Calculated properties

monoclinic Gd2Si2O7 (space group #14) by HISS → computed E_gap 7.3 eV
tetragonal VAgAl2 (space group #123) by r2SCAN → average DOS within approximately ±0.4 eV of the Fermi level 0.410 states/eV per atom
tetragonal YPd9In2 (space group #123), V_Pd^0 (site 2 of 4), 24-atom cell, chemical potentials of the pure elements by r²SCAN+SOC (remark: doubtful: it includes the strain energy of another functional's geometry) → E_f 1.1 eV
ZrMo2O8 (space group C2/m), Sc substituting for Zr, 1 in 4 by MS1 → total spin moment per cell 1 μB, maximum atom-resolved spin moment 0.095 μB
CaSnO3 (space group R-3), (11-20) surface, 11.0 Å film by HSE06 → specific surface energy 1.2 J m⁻²
monoclinic Y3FeAg (010) (space group #11), t_film = 7.6 Å by r2SCAN → average DOS within approximately ±0.2 eV of the Fermi level 1.058 states/eV per atom
tetragonal Ta2Al (space group #140) by PET-MAD-S 1.6 (machine-learned potential) → formation energy from the elements -0.2 eV/atom; vs experiment: Ta2Al (P42/mnm): formation enthalpy -34.2 kJ/mol (298 K, Knudsen effusion mass spectrometry)
orthorhombic TaCuGe (space group #62), Ta_Cu^0, 24-atom cell, chemical potentials of the pure elements by LDA (remark: doubtful: it includes the strain energy of another functional's geometry) → E_f 0.6 eV
YMnPdSi2, (100)-cut slab, roughly 8 Å in thickness, outermost Mn sites occupied by Re by LDA → magnetic moment per atom 0.1 μ_B/atom
trigonal Sc3Pt2Sn3 (space group #157), Sc_Sn^0, 24-atom cell, chemical potentials of the pure elements by PET-MAD-S 1.6 (machine-learned potential) → E_f -0.4 eV
tetragonal ordered YTe0.5Se0.5 (space group #99), Br_Te, 1-in-8 replacement by PBEsol → average DOS within approximately ±0.4 eV of the Fermi level 0.502 states/eV per atom
trigonal SrMg2As2 (11-20) (space group #164), t_film = 17.6 Å by HSE06 → specific surface energy 0.8 J m⁻²
tetragonal Sc5Ag4Cd (space group #123) by vdW-DF2 → average DOS within approximately ±0.4 eV of the Fermi level 1.205 states/eV per atom
AuCu (space group Pm-3m), (110) surface, 4.3 Å film by PBEsol (remark: doubtful) → average DOS within approximately ±0.2 eV of the Fermi level 0.371 states/eV per atom
Ca2Au6Sb, (10-10) film, about 11 Å thick (on the ordered crystal's own axes) by HSE12s → E_vac − E_F 3.7 eV
orthorhombic MgZrCo (space group #63) by r2SCAN → unit cell dimension a 3.163 angstrom, lattice parameter b 17.37 angstrom, unit cell dimension c 4.014 angstrom, ρ 5.254 g/cm³, average nearest-neighbor distance 2.600 angstrom, closest atom–atom distance 2.600 angstrom
NiSi, (001)-cut slab, roughly 11 Å in thickness, outermost Ni sites occupied by Ir by optB88-vdW → average DOS within approximately ±0.2 eV of the Fermi level 0.361 states/eV per atom
RhGaSe3, V_Rh^0 in a sheet, 20 atoms/cell by TASK (remark: doubtful) → CBM depth below vacuum 5.5 eV
SnZrS3 (space group Pnma), (010) surface, 5.5 Å film by r2SCAN → ionisation energy 6.0 eV
BaPr2ZnO5 (space group I4/mcm) by PBEsol → average DOS within approximately ±0.4 eV of the Fermi level 1.162 states/eV per atom, spin polarisation of the electronic states near the Fermi level 99.96 %, maximum atom-resolved spin moment 1.826 μB
Cs2KIrF6 (space group Fm-3m), (110) surface, 9.6 Å film by HSE06 → CBM depth below vacuum 1.6 eV
orthorhombic Ag2S (001) (space group #19), t_film = 10.6 Å by SOGGA → CBM depth below vacuum 5.1 eV; vs experiment: Ag2S (P21/c): electron affinity 3.66 eV
monoclinic RhAuGa3 (110) (space group #12), t_film = 4.4 Å by r2SCAN → average nearest-neighbor distance 2.456 angstrom, distance between the top and bottom atomic planes of the slab 3.113 angstrom, closest atom–atom distance 2.384 angstrom
tetragonal PdCuIn4 (space group #97), V_Cu^0, 24-atom cell, chemical potentials of the pure elements by r²SCAN+SOC → E_f 0.5 eV
MgHg2S3 (space group Cmc21), (100) surface, 18.4 Å film by HSE06 → ionisation energy 6.5 eV
triclinic Y2Zr2N3 (space group #2), Zr_Y^0, 35 atoms/cell by HISS → average DOS within approximately ±0.4 eV of the Fermi level 0.287 states/eV per atom
orthorhombic YCoSn (100) (space group #62), t_film = 10.8 Å by r2SCAN → average nearest-neighbor distance 2.599 angstrom, distance between the top and bottom atomic planes of the slab 10.57 angstrom, closest atom–atom distance 2.473 angstrom
orthorhombic CrPtPdNi (space group #22), Co_Cr, 1-in-8 replacement by PBEsol → unit cell dimension a 5.340 angstrom, lattice parameter b 5.336 angstrom, unit cell dimension c 7.313 angstrom, average distance from the impurity site to the 12 nearest atoms 2.640 angstrom, volume change per atom -0.376 %
monoclinic LiAuP2 (010) (space group #12), t_film = 11.3 Å by LDA → E_vac − E_F 4.9 eV
tetragonal TiAl3 (space group #139), vanadium substitutional on Ti (site 1 of 2), 12.5% V-doped by OFR2 → average DOS within approximately ±0.4 eV of the Fermi level 0.391 states/eV per atom
Cr2O3 (space group Immm), (010) surface, 7.7 Å film by HSE06 (remark: not the ground state) → ionisation energy 5.7 eV
ullmannite-type IrSbSe (space group P213) by LDA → median energy of optical excitations 3.281 eV